[r2SCAN] Nb5Pt4Cu in P4/mmm: electronic density of states near the Fermi level (within about 0.4 eV) = 0.687 states/eV per atom